Calculated properties

hybrid DFT (HSE06) gives Sn2GeTeSe3 [P1] (P1 order with 42% unlike pairs) (remark: doubtful: it includes the strain energy of another functional's geometry) a formation energy of -0.22 eV/atom.

hybrid DFT (HSE06) gives Ir2Pt7 [P-31m] a formation energy of 0.06 eV/atom.

BEEF-vdW gives Ti3Nb3Ge4 [Amm2] (+2% biaxial strain in the (001) plane, other dimensions held) a calculated band gap of 0.00 eV.

DFT (PBEsol) gives Co5Ga [Cmmm] (spins ferromagnetic) a density of states within about 0.4 eV of the Fermi level of 1.260 states/eV per atom, a spin polarisation near the Fermi level of -54.21 % and a largest spin moment on one atom of 1.409 μB.

PET-MAD-S 1.6 (machine-learned potential) gives W4ReMo3Sn4 [Amm2] (+0.75% biaxial strain in the (100) plane) an energy relative to the unstrained cell of 1.352 meV/atom and a mean in-plane stress, positive in tension of 1.570 GPa.

r2SCAN+rVV10 predicts that PbHg2S2Se [C2] has a formation energy of -0.38 eV/atom.

PET-OMat-S (machine-learned potential) gives YCoC [P4_2/mmc] an elastic constant C44 of 29.88 GPa, a Poisson's ratio (Hill average) of 0.347, a longitudinal speed of sound in a polycrystal of 5.975 km/s, a transverse speed of sound in a polycrystal of 2.892 km/s and an elastic Debye temperature of 391.3 K.

GW (G₀W₀@HSE06) predicts that SnHgSe2 [I-42d] has a calculated smallest direct gap of 1.466 eV.